Simulation summary

Formula & Symmetry & Method & Remark & Formation energy [eV per atom] \\
\hline
SnVS3Se & P3m1 & HSE06+D3(BJ) & - & -0.55 \\
Zn2Ni3In & R-3m & PBEsol & - & 0.05 \\
CaLa$_{2}$Mg intermetallic & P4/mmm, #123 & r²SCAN & - & -0.02 \\
ordered AlP$_{0.25}$Sb$_{0.75}$ & P$\bar{4}$m2, #115 & PBEsol & - & -0.19 \\
KGaC$_{2}$O$_{6}$ & R$\bar{3}$, #148 & LDA & - & -1.88 \\
CdIn$_{4}$P$_{4}$Se & R3m, #160 & HSE06 & - & -0.41 \\
HfZrTiS6 & P3m1 & HSE06+D3(BJ) & - & -1.76 \\
Si$_{2}$SO$_{3}$ & C2, #5 & RPA@r2SCAN & - & -2.44 \\
ZrRuRhZn intermetallic & Pmmm, #47 & r²SCAN & - & -0.61 \\
Be$_{3}$CdSe$_{2}$Te$_{2}$ & Fmm2, #42 & r²SCAN & - & -0.61 \\
Hf2Zr4B3C & C2 & r2SCAN+SOC & - & -0.55 \\
Nb$_{6}$PtAg intermetallic & Pm$\bar{3}$, #200 & PET-OMAD-S (machine-learned potential) & - & -0.13 \\
BaGa$_{2}$O$_{4}$ (barium gallate) & C2, #5 & LDA & - & -2.53 \\
ordered PbGe$_{0.25}$Sn$_{0.75}$ & Cmm2, #35 & SevenNet-0 (machine-learned potential) & - & 0.17 \\
beta-Ti$_{3}$Au & Pm$\bar{3}$n, #223 & OFR2 & doubtful: it includes the strain energy of another functional's geometry & -0.38 \\
magnesium titanium nitride MgTi$_{3}$N & Pm$\bar{3}$m, #221 & SevenNet-0 (machine-learned potential) & - & -0.74 \\